Formula & Space group & Method & Magnetic moment [μB per atom] \\
\hline
ZnRaOS & Cmcm, orthorhombic & HSE06 hybrid DFT & 0.00 \\
K2Cd2Si2O7 & P-31m & PBE0 & 0.00 \\
B20 AlPd & - & r2SCAN meta-GGA & 0.00 \\
MgNaBO3 & C2/m, monoclinic & r2SCAN+rVV10 & 0.00 \\
Ga2Ag4Na & I4/mmm, tetragonal & r2SCAN meta-GGA & 0.00 \\
AgTaS2 & P63/mmc & r2SCAN+rVV10 & 0.00 \\
Ta3Mo & Immm & r2SCAN meta-GGA & 0.00 \\
Al11S16 & P-4m2, tetragonal & r2SCAN meta-GGA & 0.00 \\
Sc2Sr2O5 & Ima2, orthorhombic & HSE06 hybrid DFT & 0.00 \\
CdAg2SiSeS3 & Cm, monoclinic & r2SCAN+rVV10 & 0.00 \\
Bi2Te2S & Pnma & r2SCAN+rVV10 & 0.00 \\
ZnAl2O4 spinel & Fd-3m & r2SCAN0 & 0.00 \\
ZnCa2AsN & P21/m, monoclinic & HSE06 hybrid DFT & 0.00 \\
Mn3NaBr8 & C2/m, monoclinic & r2SCAN+U+rVV10 & 1.17 \\
Zr3Al & P63/mmc & r2SCAN meta-GGA & 0.00 \\
BiPb3 & Pm-3m, cubic & r2SCAN+rVV10 & 0.00 \\